{"compound": "Fm-3m CoSi2(110) on Pbcn BiVO4(010)", "method": "r2SCAN+rVV10 with HSE06 band edges", "remark": "this method failed a lab check: a barrier's change between two metals on one substrate", "n-type SBH [eV]": 0.51}
{"compound": "C15 HfMo2 (100) on top of CdSb-type ZnAs (100)", "method": "r2SCAN+rVV10 with HSE06 band edges", "remark": "this method failed a lab check: a barrier's change between two metals on one substrate", "n-type SBH [eV]": 1.05, "p-type SBH [eV]": -0.14}